crystal; space group; case; theory; remark; result
BaCa2Au2; Cmc21; -; BEEF-vdW; -; electronic DOS in a window of about ±0.4 eV centered on the Fermi energy 0.725 states/eV per atom
Nb4Cu3; Cmmm; -; HISS; -; electronic DOS in a window of about ±0.4 eV centered on the Fermi energy 0.657 states/eV per atom
Pb3CdTe4; R-3m; (11-20) surface, 4.5 Å film; HSE06; -; valence band maximum below the vacuum level 5.30 eV
Hf4Nb2TiC7; Imm2; substitutional Ta on the Nb site (site 1 of 2), 1 in every 4 substituted; r²SCAN; -; "unit cell dimension a 3.219 Å; b 4.552 Å; cell length c 22.53 Å; avg. dopant–NN distance (6 neighbors) 2.251 Å; relative variation of the volume per atom -0.103 %"
Nb2Co7; -; (001) film, about 12 Å thick, with Ni for the outermost Co; HSE06; -; computed band-gap energy 0.00 eV
CoNi3B4; Pm; -; r²SCAN; -; volume 7.8 Å³ per atom
NbW3Mo6; P21/m; -; SevenNet-l3i5 (machine-learned potential); -; "Hill-averaged shear modulus G_H 52.29 GPa; aggregate Young's modulus Y (VRH) 147.0 GPa; Poisson's ratio ν_H in the Hill approximation 0.406; longitudinal sound velocity v_l (polycrystalline) 5.129 km s⁻¹; v_t (polycrystal) 2.043 km s⁻¹; θ_D from elastic constants 272.5 K"
gold monoiodide; C2/m; two-dimensional structure, 4 layers thick; r2SCAN+D3(BJ); -; m_e* 1.26 m₀
VIr3(10-10) surface; P63/mmc; 9.4 Å slab; MS-B86bl; doubtful: it includes the strain energy of another functional's geometry; E_surf 3.17 J/m^2
Sc5Co4Cu(110) surface; P4/mmm; 8.7 Å slab; HSE06; doubtful: it includes the strain energy of another functional's geometry; E_surf 1.90 J/m^2
La4BiAs2Te; P-1; -; PBEsol; -; volume 31.2 Å³ per atom
Ba3Au4Cu2(010) surface; C2/m; 4.6 Å slab; r²SCAN; -; WF 3.27 eV
WPt8(001) surface; I4/mmm; 7.8 Å slab; HSE06; -; electronic DOS in a window of about ±0.2 eV centered on the Fermi energy 0.817 states/eV per atom
Sr2Zr3O8(110) surface; C2/m; 16.9 Å slab; HSE06; -; E_surf 1.00 J/m^2
MgCd2HgTe4; Amm2; substitutional In on the Cd site, 1 in every 8 substituted; r²SCAN; -; substitution energy E_sub 0.96 eV
Ca3SeC3(11-20) surface; P-6m2; 6.1 Å slab; HSE06; -; computed minimum direct band gap 0.879 eV
Ge2Si2C; Cm; -; r²SCAN; -; electronic DOS in a window of about ±0.4 eV centered on the Fermi energy 0.038 states/eV per atom
CaLa2Zn(110) surface; P4mm; 12.9 Å slab; r2SCAN+SOC; -; E_surf 0.69 J/m^2
Ti4ZnInO2; P-6m2; -; r²SCAN; -; "unit cell dimension a 3.016 Å; cell length c 13.78 Å"
AgCu2Al2(101) surface; P4/mbm; 10.3 Å slab; r2SCAN+rVV10+SOC; -; electronic DOS in a window of about ±0.2 eV centered on the Fermi energy 0.309 states/eV per atom
AGSe; P-4m2; neutral Ag-on-Se antisite, calculated in a cell of 32 atoms; PBEsol; doubtful; "total spin magnetic moment of the cell 0.330 Bohr magnetons; maximum local spin moment 0.030 Bohr magnetons"
indium(I) selenide(0001) surface; P63/mmc; 22.5 Å slab; HSEsol+SOC; -; electronic DOS in a window of about ±0.2 eV centered on the Fermi energy 0.218 states/eV per atom
Rh5Al; -; slab model of the (101) surface, t_film ≈ 11 Å, surface ∥ parent {331}_cubic, outermost Rh → Cu; PBEsol; -; "mean nearest-neighbor separation 2.551 Å; vertical height h between the lowest and highest atoms 9.389 Å; substituent–host nearest-neighbor distance in the film 2.540 Å"
Sc4InC2S; P-6m2; Zn substituting for In, 1 in 4; MS-B86bl; -; electronic DOS in a window of about ±0.4 eV centered on the Fermi energy 0.329 states/eV per atom
In5AlAs6; P31m; (10-10) surface, 19.1 Å film; HSE06; -; computed band-gap energy 1.24 eV
Ba2Pd3In; R-3m; neutral missing In atom, 24 atoms per supercell, pure elements as reference; r²SCAN; -; formation energy E_f 1.52 eV
ScInSe2; R-3m; -; r²SCAN; -; computed band-gap energy 0.38 eV
hafnium germanate; P21212; -; LDA; -; computed minimum direct band gap 3.158 eV
ZrNbMo; Imma; neutral Mo-on-Zr antisite, 36-atom cell, from the pure elements; rev-vdW-DF2; doubtful: it includes the strain energy of another functional's geometry; formation energy E_f 1.16 eV
Co3Cu; P-6m2; Al substituting for Co (site 2 of 4), 16.7% Al; HSE12s; doubtful: the cell isn't fully relaxed; "electronic DOS in a window of about ±0.4 eV centered on the Fermi energy 0.304 states/eV per atom; electron spin polarization in an energy window around E_F -25.79 %; total spin magnetic moment of the cell 10.06 Bohr magnetons; maximum local spin moment 2.368 Bohr magnetons"
RbKS(100) surface; Pnma; 12.2 Å slab; LDA; -; valence band maximum below the vacuum level 2.38 eV
Pb2Ti4O9Cl2; C2/m; -; SevenNet-0 (machine-learned potential); -; θ_D from elastic constants 296.1 K